{"compound": "C₁₇H₁₅NS", "space_group": "#4", "method": "r2SCAN+rVV10", "effective mass of holes at an angle of 3° to [101] [mₑ]": 1.6, "effective hole mass parallel to b [mₑ]": 4.5, "effective mass of holes at an angle of 18° to [101̄] [mₑ]": 28}
{"compound": "CoAuAl2", "space_group": "P4/mmm", "method": "r2SCAN meta-GGA", "wavelength of the reflectance dip [nm]": 520, "dip reflectance [%]": 50}
{"compound": "lanthanum yttrium tantalum oxide (La₂YTaO₇)", "space_group": "#63", "method": "r2SCAN meta-GGA", "atomic volume [Å^3/atom]": 14.6}
{"compound": "V-Fe-Ni-Pt compound VFeNiPt", "space_group": "#119", "method": "r2SCAN meta-GGA", "saturation magnetization [T]": 0.34, "electron spin polarisation at εF [%]": -56}
{"compound": "barium strontium molybdenum oxide (Ba₂SrMoO₆)", "space_group": "#14", "method": "r2SCAN meta-GGA", "B/G": 2.99, "longitudinal wave velocity [km s⁻¹]": 5.26, "sound velocity vT (shear mode) [km s⁻¹]": 2.53, "average elastic wave velocity vm [km s⁻¹]": 2.84, "Debye temperature θD [K]": 337, "κL,min [W/(m K)]": 0.91}
{"compound": "LaRhSb", "space_group": "I41md", "method": "r2SCAN+rVV10", "absorptive part of the interband relative permittivity at 0.5 eV": 40, "absorptive part of the interband relative permittivity at 0.75 eV": 26, "absorptive part of the interband relative permittivity at 1 eV": 18, "absorptive part of the interband relative permittivity at 1.25 eV": 24, "absorptive part of the interband relative permittivity at 1.5 eV": 19, "absorptive part of the interband relative permittivity at 2 eV": 16}
{"compound": "protactinium diantimonide", "space_group": "#129", "method": "r2SCAN+rVV10", "remark": "metallic, and in good metals electrons carry most of the heat", "B/G": 1.81, "longitudinal wave velocity [km s⁻¹]": 3.86, "sound velocity vT (shear mode) [km s⁻¹]": 2.18, "average elastic wave velocity vm [km s⁻¹]": 2.42, "Debye temperature θD [K]": 240, "κL,min [W/(m K)]": 0.51}
{"compound": "gallium zirconium chloride (Ga₂ZrCl₆)", "space_group": "#14", "method": "r2SCAN+rVV10", "average atomic basin volume of gallium from Bader analysis [Å3]": 22.8, "average atomic basin volume of zirconium from Bader analysis [Å3]": 11.6, "average atomic basin volume of chlorine from Bader analysis [Å3]": 30.2}